DFT results

Y2Cu8AlGa3 (P-4m2); DFT (PBEsol) (remark: doubtful); extinction coefficient at 589 nm: 3.336